Calculated properties

otherwise H-covered Si(001)-2×1, band of the symmetric Si-H stretch of SiH3 bonded to Si (one mode per cell) at the reacting site after the step Si2H6(g) → SiH3* + SiH3* (at neighbouring atoms of two dimers in one row (bare Si and bare Ge)), 2.4 nm² cell by GGA-PBEsol (remark: the product may have lower forms) -> mean internuclear distance r of the bonds taking part in the stretch 1.500 Å
hydroxylated (101) face of α-cristobalite SiO$_{2}$ with 4.9 OH nm⁻² present as single silanols, band of the O-H stretch of OH bonded to Hf and Zr (one mode per cell) at the reacting site after the step Hf-O-H* + ZrCl4 → Hf-O-ZrCl3* + HCl (earlier: HfCl4 binds at O-H and loses Cl as HCl, then H2O replaces the grafted group's Cl with OH, releasing HCl (three times)), 1.6 nm² cell by GGA-PBEsol (remark: the product may have lower forms) -> mean internuclear distance r of the bonds taking part in the stretch 0.974 Å